## AuWTa2 [Cmmm]
r²SCAN results
volume: 17.1 Å³ per atom

## CsAgPuCl6 [P-31c]
r2SCAN+rVV10 results
volume: 34.9 Å³ per atom

## Ga2Ir4MnCr [P4/mmm]
r²SCAN results
volume: 13.8 Å³ per atom

## RaSrBiAt [R3m]
r2SCAN+rVV10 results
volume: 46.5 Å³ per atom